Simulation summary

| crystal | system | method | remark | result |
|---|---|---|---|---|
| monoclinic HfO2(010) between TiN(001) electrodes with 3.7 more O per nm² | O atom (bonded to 1 Si at 1.69 Å and 3 Hf at 2.28 to 2.50 Å; bonded to the added Si; 4.2 Å into the monoclinic HfO2(010) from the electrode's outer plane) at Si on Hf's site (3.6 Å into the monoclinic HfO2(010) from the electrode's outer plane) in a stack | LAK ΔSCF on r2SCAN geometries | atoms' shifts narrowly missed their lab check; one small model of the interface; includes a wider rearrangement of the stack | core-level O 1s binding-energy shift (relative to the same atom without the defect) 0.88 eV |
| amorphous In-Ga-Zn oxide (In:Ga:Zn = 3:2:1) | In atom (with a share of the trapped electrons; neighbours O at 2.14, 2.26, 2.27 and 2.34 Å; nearest metal In at 3.00 Å; 4.72 Å from the defect) at interstitial H (charge -1; as a hydroxyl; nearest metals In at 2.4 Å, Zn at 2.4 Å, In at 2.5 Å, Ga at 2.6 Å and In at 3.1 Å) | HSE06 ΔSCF on r2SCAN geometries | not checked against measurements; a learned potential made the glass; metals trap two of the electrons, and in HSE06 such forms are almost never as stable as charge +1; without the cell's charged background, about 0.2 eV higher per unit of positive charge | core-level In 3d binding-energy shift (relative to its element's mean in the defect-free film) -0.41 eV |
| SiH₂I₂(ads) → SiH₂I(ads) + I(ads) on Si-terminated NiSi₂(111), CH₂CHCH₂-precovered at 5.2 nm⁻² | 1.15 nm² cell | harmonic transition-state theory on rev-vdW-DF2 | this method missed its lab check on clean surfaces' barriers; the layer has a lower arrangement that the search missed; the barrier may be too high, as the path starts above the reactants' lowest state; the surface itself rearranges; the layer rearranges into a higher form than its reference, and a lower one may exist; the search may have missed a lower arrangement of the layer; only an estimate, as no saddle converged | log10 of the reaction probability per collision from the gas (300 °C, if the layer doesn't block it) -15.4 |
| the reaction SiH3CH3* → SiH2CH3* + H* on Si-terminated tetragonal WSi2(112) precovered with 12.9 O per nm² | 1.24 nm² cell | harmonic transition-state theory on rev-vdW-DF2 | this method missed its lab check on clean surfaces' barriers; the surface itself rearranges; may include a further rebuilding of the surface | log10 of the forward rate constant in s⁻¹ (200 °C) -0.3; log10 of the forward rate constant in s⁻¹ (300 °C) 1.9; log10 of the forward rate constant in s⁻¹ (400 °C) 3.4; log10 of the backward rate constant in s⁻¹ (300 °C, per site at unit coverages) 1.2; log10 of the reaction probability per collision from the gas (300 °C, if the layer doesn't block it) -9.2 |
| the gas-phase dissociative ionization e⁻ + SiCl3(OAc) → SiCl3 + OAc⁺ (rearranged) + 2 e⁻ | - | CCSD(T)//ωB97X-D3(BJ) | not checked against measurements | thermochemical threshold energy at 0 K 12.75 eV |
| monoclinic hafnium(IV) oxide | In–Cu defect pair (In_Hf–Cuᵢ), in its lowest form at each charge | HSE | not checked against measurements | change in formation energy at a hydrostatic volume change of -1.5% (charge 0) 159 meV; change in formation energy at a hydrostatic volume change of +1.5% (charge 0) -170 meV; change in formation energy at -2% biaxial strain in the (001) plane (charge 0) 271 meV; change in formation energy at +2% biaxial strain in the (001) plane (charge 0) -295 meV; change in formation energy at -1% strain under uniaxial stress along [100] (charge 0) 59 meV; change in formation energy at +1% strain under uniaxial stress along [100] (charge 0) -61 meV |
| hydroxylated (0001) surface of hexagonal La₂O₃ with 10.0 OH groups per nm² | O atom (bonded to Mo, and to La of the surface) of intact adsorbed MoO2Cl2, coverage 0.83 per nm² | r2SCAN ΔSCF on r2SCAN+rVV10 geometries | not checked against measurements; one of several forms of this termination; the surface is metastable, as it has a lower form; partly dissociated, with a bond stretched by over 18%; a bond of the surface opens | initial-state part of the O 1s shift (relative to O bonded to Mo in gaseous MoO2Cl2) -2.70 eV |
| Ru(0001) with no preadsorbed species | band of the skeletal bend at C bonded to two C, O and Ru (mixed with the skeletal bend at CH bonded to two C and Ru; the highest in wavenumber of 4 such; one mode per cell) at the reacting site after the step Cu(acac)2 → Cu(acac)* + acac*, 1.0 nm² cell | r2SCAN+rVV10 | the product may have lower forms | share of the named motion in the band 39 % |